[PBEsol] calcium oxide CaO, -3.6% biaxial strain in the (110) plane, other dimensions held: hole mass (harmonic mean over directions) = 0.810 m_e, energy relative to the unstrained cell = 35.43 meV/atom, mean in-plane stress, positive in tension = -12.19 GPa